crystal & symmetry & case & functional & remark & result & measured \\
\hline
GaAl5N6 (gallium aluminum nitride) & P3m1, No. 156 & Mg on the Al site (Mg_{Al}) (site 3 of 5), 1 in 20 & PBEsol & doubtful: the moment doesn't fit the electron count, so bands are partly filled on this k-mesh & net spin moment of the cell 0.774 μB; largest spin moment on one atom 0.150 μB & - \\
CdZn4S3Te2 & R3m, No. 160 & (11-20) face, 8.3 Å film & HSE06 & - & electron affinity 3.50 eV & - \\
ordered Sb2S1.5Se1.5 & P21/m, No. 11 & - & MACE-MPA-0+D3(BJ) (machine-learned potential) & - & formation energy -0.33 eV/atom & - \\
CuAl7 intermetallic & Cmmm, No. 65 & - & PBE & - & volume 15.9 Å³/atom & - \\
Cs3P2Br9 & P-3m1, No. 164 & - & SevenNet-0 (machine-learned potential) & - & volume 38.0 Å³/atom & - \\
monoclinic GaAlO3 & C2/m, No. 12 & (001) face, 22.2 Å film & HSE06@PBE & - & ionization potential 8.01 eV & - \\
MgLu2 intermetallic & R32, No. 155 & - & PET-MAD-S 1.6 (machine-learned potential) & - & volume 26.5 Å³/atom & - \\
ordered Zr0.5Ti0.5Si & Pmc21, No. 26 & (010) face, 10.4 Å film & PBE & - & density of states within about 0.2 eV of the Fermi level 0.745 states/eV per atom & - \\
rocksalt PbSe & - & neutral interstitial O (O_{i}), 32-atom cell, Pb-rich & PBEsol & - & formation energy -0.06 eV & - \\
Mg2AsCl & R3m & (11-20) surface, 4.4 Å film & PBEsol & - & mean distance to the nearest neighbour 2.459 Å; distance between the film's outermost nuclei 3.144 Å; shortest distance between two atoms 2.435 Å & - \\
Co3NiSi4 (cobalt nickel silicide) & R3, No. 146 & - & RPBE & - & density of states within about 0.4 eV of the Fermi level 0.352 states/eV per atom & - \\
KAlTi2O6 (potassium aluminum titanium oxide) & Amm2, No. 38 & (110) face, 6.4 Å film & HSE06 & - & computed smallest direct gap 1.533 eV & - \\
ZrNbN2 (zirconium niobium nitride) & P-6m2, No. 187 & (11-20) face, 9.2 Å film & PBE & - & density of states within about 0.2 eV of the Fermi level 0.564 states/eV per atom & - \\
1T-TiSe2 & - & 2D sheet, 5 layers & optB88-vdW & - & density of states within about 0.2 eV of the Fermi level 0.282 states/eV per atom & - \\
ordered Sn0.2Si0.8C & R3m, No. 160 & neutral native Sn interstitial (Sn_{i}), 30-atom cell, from the pure elements & PBE & - & formation energy 9.12 eV & - \\
Ga4AlP4As & Cm, No. 8 & - & r2SCAN & - & lattice constant a 12.89 Å; lattice constant b 3.887 Å; lattice constant c 9.518 Å & - \\
β-Ga2O3 & C2/m & (100) surface, 12.1 Å film & r2SCAN+D3(BJ) & - & ionization potential 7.42 eV & - \\
Na6I5Cl & C2/m, No. 12 & - & PBEsol & - & computed band gap 3.48 eV & - \\
PtCu3 & Pm-3m & Ir substituting for Pt, 1 in 8 & PBE & - & lattice constant a 3.724 Å; mean distance from the doped site to its 12 nearest neighbours 2.620 Å; change in volume per atom -0.268 % & - \\
WMo2 intermetallic & - & film, in (010) orientation,, about 9 Å thick ({110} on the underlying cubic axes) & PBEsol & - & lattice constant a 3.141 Å; lattice constant b 13.31 Å; mean distance to the nearest neighbour 2.656 Å; height between the outermost atoms 6.533 Å & - \\
IrSbTe & Pca21, No. 29 & (100) face, 6.4 Å film & revPBE & - & ionization potential 4.81 eV & - \\
NbZrCN & P4/mmm, No. 123 & (110) face, 9.0 Å film & PBEsol & - & work function 3.09 eV & - \\
Hf2TeSeS2 & - & 2D sheet & PBE & - & electron affinity 4.95 eV & - \\
CoCu & P-6m2 & (11-20) surface, 6.1 Å film & PBEsol & - & density of states within about 0.2 eV of the Fermi level 1.117 states/eV per atom; largest spin moment on one atom 1.863 μB & - \\
NiAs-type PdSb & - & (10-10) face, 14.1 Å film & PBE & - & density of states within about 0.2 eV of the Fermi level 0.527 states/eV per atom & - \\
Nb3Ni8 & C2/m & - & r2SCAN & doubtful: it includes the strain energy of another functional's geometry & formation energy -0.25 eV/atom & - \\
WRe intermetallic & Cmmm, No. 65 & Mn on the W site (Mn_{W}), 6.25% Mn & LDA & - & density of states within about 0.4 eV of the Fermi level 0.827 states/eV per atom; spin polarisation near the Fermi level 2.96 %; net spin moment of the cell 2.483 μB; largest spin moment on one atom 2.475 μB & - \\
TaSi2C3 & P3m1, No. 156 & neutral Ta monovacancy (V_{Ta}) (site 1 of 2), 48-atom cell, from the pure elements & PET-MAD-S 1.6 (machine-learned potential) & - & formation energy 3.44 eV & - \\
ordered SnS1.5Se0.5 & Pmn21, No. 31 & - & PBE+D3(BJ) & - & formation energy -0.48 eV/atom & - \\
In & P63/mmc & (10-10) surface, 8.6 Å film & optB88-vdW & - & work function 4.06 eV & In (I4/mmm): work function 4.1 eV (approximate) \\
MgCdAl2Ga2O8 & Imm2, No. 44 & - & AM05 & doubtful: it includes the strain energy of another functional's geometry & energy of mixing from MgCdGa4O8 and MgCdAl4O8 in the F-43m structure 4.706 meV/atom & - \\
InSc2N3 (indium scandium nitride) & Immm, No. 71 & - & PBEsol & - & volume 11.7 Å³/atom & - \\